First-principles data

Ge dangling bond with mixed back-bonding (two Si, one Ge) near SiO₂-covered relaxed Si₀.₂₅Ge₀.₇₅(001), in the Si₀.₂₅Ge₀.₇₅, 0.9 Å away from interface 1; HISS (remark: one site in one model; the same calculation in HSE06 failed its lab check on Si and SiC); transition level above valence band of Si0.25Ge0.75 (0/-1) 0.50 eV